Cu [Fm3̄m], ordered alloy with Sc substituting for 1 of 16 Cu atoms, neutral Cu₁₅Sc cell with Im-3m symmetry, [110] tension, lateral contraction and shears free to relax by r2SCAN meta-GGA → d(Cu–Cu) (most elongated Cu–Cu bond, tensile strain ε = 0%) 2.513 Å, d(Cu–Cu) (most elongated Cu–Cu bond, tensile strain ε = 1%) 2.543 Å, d(Cu–Cu) (most elongated Cu–Cu bond, tensile strain ε = 2.5%) 2.591 Å, d(Cu–Cu) (most elongated Cu–Cu bond, tensile strain ε = 3.8%) 2.631 Å, d(Cu–Cu) (most elongated Cu–Cu bond, tensile strain ε = 4.4%) 2.652 Å, d(Cu–Cu) (most elongated Cu–Cu bond, tensile strain ε = 5%) 2.673 Å